DFT results

With DFT-r2SCAN, we obtain for Cu (Fm-3m, No. 225) ((111)[1-10] shear loading, all other σij = 0) a lowest phonon frequency (over a small supercell's wavevectors without the translations, negative if imaginary, at 10.5% shear strain) of 2.15 THz.

With DFT-r2SCAN, we obtain for an extra Re atom in amorphous Ni50Zr50 (relaxed from the largest voids, mean over sites) (remark: not checked against measurements; a learned potential made the glass) a solution energy (against bulk Re) of 0.45 eV.

Calculations on Os replacing C in ZrC (Fm-3m, No. 225) (chemical potentials bounded by the elemental phases or spontaneous vacancy formation, competing compounds not considered) with optB86b-vdW on r2SCAN geometries (remark: not checked against measurements) yield a solution energy (Zr-rich, Os from bulk Os) of 6.03 eV and a solution energy (C-rich, Os from bulk Os) of 7.22 eV.

Calculations on dicobalt hexacarbonyl tert-butylacetylene adsorbed on bare Si(100), with buckled dimers (p(2×2)) (adsorbed without dissociation, 0.42/nm²) with r2SCAN+rVV10 (remark: partly dissociated, with a bond stretched by over 18%) yield a deformation energy of the adsorbate of 5.21 eV.

With transition-state theory with Eckart tunneling on ωB97M-V//ωB97X-D3(BJ), we obtain for the gas-phase abstraction Rh(MeCp)(chd) + H → Rh(cyclo[CH2CHCHCHCHCH])(MeCp) + H2 (chd: 1,3-cyclohexadiene) (remark: not checked against measurements) a log10 of the reaction probability per collision (100 °C, high-pressure limit) of -4.0, a log10 of the reaction probability per collision (200 °C, high-pressure limit) of -3.6, a log10 of the reaction probability per collision (300 °C, high-pressure limit) of -3.4 and a log10 of the reaction probability per collision (400 °C, high-pressure limit) of -3.2.

Calculations on a C atom (bonded to H and 2 C, and to Ru of the surface; one of 4 alike) of intact adsorbed MgCp2 on clean RuAl(110) slab (surface coverage 1.00 nm⁻²) with r2SCAN ΔSCF on r2SCAN+rVV10 geometries (remark: not checked against measurements; partly dissociated, with a bond stretched by over 18%; at best metastable, as a reacted form is lower) yield a core-level C 1s binding-energy shift (relative to C bonded to H, 2 C and Mg in gaseous MgCp2, after adding the adsorbate-free surface's work function) of -1.30 eV, an initial-state part of the C 1s shift (relative to C bonded to H, 2 C and Mg in gaseous MgCp2, after adding the adsorbate-free surface's work function) of 1.27 eV and a final-state (screening) part of the C 1s shift (relative to C bonded to H, 2 C and Mg in gaseous MgCp2, after adding the adsorbate-free surface's work function) of -2.57 eV.

Calculations on the gas-phase ligand exchange WH(O)Cl3 + AlH3 → WH2(O)Cl2 + AlH2Cl with transition-state theory with Eckart tunneling on PW6B95-D3(BJ)//ωB97X-D3(BJ) (ωB97X-V for some structures) (remark: not checked against measurements; overstated, as the saddle lies below the reactants) yield a log10 of the rate constant in cm³ molecule⁻¹ s⁻¹ (100 °C, high-pressure limit) of -11.3, a log10 of the rate constant in cm³ molecule⁻¹ s⁻¹ (200 °C, high-pressure limit) of -11.6, a log10 of the rate constant in cm³ molecule⁻¹ s⁻¹ (300 °C, high-pressure limit) of -11.8 and a log10 of the rate constant in cm³ molecule⁻¹ s⁻¹ (400 °C, high-pressure limit) of -11.9.

Calculations on an ordered monolayer of the aminosilane C10H12F5NSi (O-H* + R-SiMe2(NMe2) → O-SiMe2R* + HNMe2, R = pentafluorophenyl) on α-quartz SiO2(0001) surface with a geminal silanol density of 9.7 nm⁻² (packing density 1.95 molecules/nm², 2 per supercell) with BEEF-vdW on rev-vdW-DF2 geometries (remark: this kind of calculation missed its lab check; such changes were mostly too negative) yield a change in work function on coating (the step in the vacuum level, with no band bending) of -0.14 eV.

Calculations on a primary Ga recoil in GaP (F-43m, No. 216) (single 27.1 eV recoil along [-1 0.15 0.55] in a 144-atom cell at 0 K, 4-fold P coordination, launched 46° from the vector to a bonded neighbour, initial line of flight passing 1.1 Å from the P atom 4.4 Å ahead) with r2SCAN molecular dynamics yield a distance of the struck atom from its site (at 5.22 fs) of 0.45 Å, a distance of the struck atom from its site (at 7.88 fs) of 0.67 Å, a distance of the struck atom from its site (at 11.99 fs) of 1.01 Å, a distance of the struck atom from its site (at 17.75 fs) of 1.45 Å, a distance of the struck atom from its site (at 26.87 fs) of 2.12 Å and a distance of the struck atom from its site (at 39.2 fs) of 2.88 Å.

Calculations on an O atom (bonded to 1 Ga and 3 Zn; 3.95 Å from the defect) at interstitial H (charge -1; as a hydroxyl; nearest metals Ga at 2.4 Å, Zn at 2.4 Å, Zn at 2.5 Å, Zn at 2.6 Å and Zn at 2.7 Å) in amorphous Ga-Zn-O with Ga:Zn = 1:2 with DFT-r2SCAN (remark: such values missed their lab check; a learned potential made the glass; metals trap two of the electrons, and in HSE06 such forms are almost never as stable as charge +1) yield a quadrupole coupling C_Q of ¹⁷O of 2.15 MHz and a field-gradient asymmetry η of 0.12.

With DFT-r2SCAN, we obtain for interstitial O in HfZrO4 (Pc) (net spin 0 μB at charge +2 and 1 μB at charge +1, in a metastable form at charge +2) (remark: one charge is never the lowest (negative U); one vibration describes it poorly; one charge would lose its carrier to a band; from an extrapolated curve; such values missed their lab check) a Huang Rhys factor (charge +2, from the geometry of charge +1) of 20.

Calculations on a ferroelectric Pca2_1 ZrO2(001) film sandwiched between Mo(110) electrodes under short-circuit conditions (8 cation planes thick, bcc Mo strained to fit the film, abrupt single-domain model, polarization counted from cubic fluorite, with 1/2 O removed and 1/2 N added for each outermost cation at its top interface, polarized away from the top interface, planes counted from the interface that the polarization points away from) with r2SCAN+rVV10 (remark: not checked against measurements) yield a mean cation Bader charge in cation plane 1 of 2.45 e, a mean cation Bader charge in cation plane 2 of 2.68 e, a mean cation Bader charge in cation plane 3 of 2.68 e, a mean cation Bader charge in cation plane 4 of 2.68 e, a mean cation Bader charge in cation plane 5 of 2.68 e and a mean cation Bader charge in cation plane 6 of 2.68 e.